Simulation summary

Q: What does PBEsol give for GeNiSi (space group F-43m)?
A: The density of states within about 0.2 eV of the Fermi energy is 0.342 states/eV per atom and the ⟨vF⟩ is 7.716 10⁵ m/s.